DFT results

DFT (PBEsol) run on (11-20) AlCu₂PtSc₄ surface [R-3m, No. 166], 4.6 Å film finished: surface energy per unit area = 1.39 J m⁻²
r2SCAN meta-GGA run on (0 1 0) Rh₂SrB₂ surface [Fddd, No. 70], 4.7 Å film finished: surface energy per unit area = 1.50 J m⁻²
HISS run on Hf2CuSi4 [Cmcm], (001) surface, 5.5 Å film (remark: doubtful: it includes the strain energy of another functional's geometry) finished: surface energy per unit area = 2.10 J m⁻²
optB88-vdW run on (11-20) AlLuMgO₄ surface [R3m, No. 160], 6.7 Å film (remark: doubtful: it includes the strain energy of another functional's geometry) finished: surface energy per unit area = 1.44 J m⁻²